Simulation summary

gaseous PtCl2(CO), name: carbonyldichloroplatinum by ωB97M-V//ωB97X-D3(BJ) => Cl 3p share of the orbital emptied by vertical ionization 60 %, Pt 5d share of the orbital emptied by vertical ionization 39 %, root-mean-square radius of the orbital emptied by vertical ionization 2.0 Å
gaseous Cl2O, name: dichlorine monoxide by ωB97M-V//ωB97X-D3(BJ) => Cl 3p share of the orbital emptied by vertical ionization 57 %, O 2p share of the orbital emptied by vertical ionization 43 %, root-mean-square radius of the orbital emptied by vertical ionization 1.6 Å
gaseous TaH2Cl3, name: trichlorodihydridotantalum by ωB97M-V//ωB97X-D3(BJ) => Cl 3p share of the orbital emptied by vertical ionization 49 %, H 1s share of the orbital emptied by vertical ionization 33 %, Ta 5d share of the orbital emptied by vertical ionization 16 %, root-mean-square radius of the orbital emptied by vertical ionization 2.1 Å
gaseous Sn(SiMe3)Cl3, name: trichloro(trimethylsilyl)tin by ωB97M-V//ωB97X-D3(BJ) => Cl 3p share of the orbital emptied by vertical ionization 41 %, Si 3p share of the orbital emptied by vertical ionization 21 %, Sn 5p share of the orbital emptied by vertical ionization 11 %, C 2p share of the orbital emptied by vertical ionization 9 %, Sn 5s share of the orbital emptied by vertical ionization 7 %, H 1s share of the orbital emptied by vertical ionization 5 %
gaseous SnCl2(OH2), name: aquadichlorotin by ωB97M-V//ωB97X-D3(BJ) => Cl 3p share of the orbital emptied by vertical ionization 46 %, Sn 5s share of the orbital emptied by vertical ionization 31 %, Sn 5p share of the orbital emptied by vertical ionization 20 %, root-mean-square radius of the orbital emptied by vertical ionization 2.1 Å
gaseous WEtCl5, name: pentachloro(ethyl)tungsten by ωB97M-V//ωB97X-D3(BJ) => Cl 3p share of the orbital emptied by vertical ionization 54 %, C 2p share of the orbital emptied by vertical ionization 24 %, W 5d share of the orbital emptied by vertical ionization 13 %, H 1s share of the orbital emptied by vertical ionization 6 %, root-mean-square radius of the orbital emptied by vertical ionization 2.1 Å
gaseous B2Cl4, name: diboron tetrachloride by ωB97M-V//ωB97X-D3(BJ) => Cl 3p share of the orbital emptied by vertical ionization 72 %, B 2p share of the orbital emptied by vertical ionization 17 %, B 2s share of the orbital emptied by vertical ionization 7 %, share of the orbital emptied by vertical ionization that lies outside the free atoms' occupied shells 4 %, root-mean-square radius of the orbital emptied by vertical ionization 2.2 Å
gaseous NiCl2(C2H4), name: dichloro(ethylene)nickel by ωB97M-V//ωB97X-D3(BJ) => Cl 3p share of the orbital emptied by vertical ionization 52 %, Ni 3d share of the orbital emptied by vertical ionization 48 %, root-mean-square radius of the orbital emptied by vertical ionization 1.8 Å
gaseous GaHCl2, name: dichlorohydridogallium by ωB97M-V//ωB97X-D3(BJ) => Cl 3p share of the orbital emptied by vertical ionization 88 %, H 1s share of the orbital emptied by vertical ionization 9 %, root-mean-square radius of the orbital emptied by vertical ionization 1.8 Å
gaseous WOCl4(OH2), name: aquatetrachlorooxotungsten by ωB97M-V//ωB97X-D3(BJ) => Cl 3p share of the orbital emptied by vertical ionization 100 %, root-mean-square radius of the orbital emptied by vertical ionization 2.3 Å
gaseous SnFCl, name: chlorofluorotin by ωB97M-V//ωB97X-D3(BJ) => Cl 3p share of the orbital emptied by vertical ionization 36 %, Sn 5s share of the orbital emptied by vertical ionization 33 %, Sn 5p share of the orbital emptied by vertical ionization 17 %, F 2p share of the orbital emptied by vertical ionization 12 %, root-mean-square radius of the orbital emptied by vertical ionization 2.0 Å
gaseous GaCl3(CO), name: carbonyltrichlorogallium by ωB97M-V//ωB97X-D3(BJ) => Cl 3p share of the orbital emptied by vertical ionization 100 %, root-mean-square radius of the orbital emptied by vertical ionization 2.4 Å